DFT results

CaIn2As2 [R-3m] by LDA → ΔHf -0.62 eV/atom
LiAgAl2Te2Se2 [C2] by r2SCAN → ΔHf -0.79 eV/atom
Sc2PtPd [P4/mmm] by PBEsol → ΔHf -1.06 eV/atom
zinc germanium dinitride (ZnGeN2) [I-42d] by PBEsol → ΔHf -0.33 eV/atom
Ca2AuMg [P4/mmm] by HSE06 → ΔHf -0.34 eV/atom
SrPtCu4 [P-6m2] by PET-OMAD-S (machine-learned potential) → ΔHf -0.22 eV/atom
SnGeTe3 [P-31m] by PET-MAD-S 1.6 (machine-learned potential) (remark: doubtful: it includes the strain energy of another functional's geometry) → ΔHf -0.17 eV/atom
BaLaZn2In2 [P-3m1] by r2SCAN → ΔHf -0.53 eV/atom